| Compound | Space group | Functional | Volume per atom [Å^3/atom] |
|---|---|---|---|
| Pb2VI6 | No. 12 | rVV10 | 39.8 |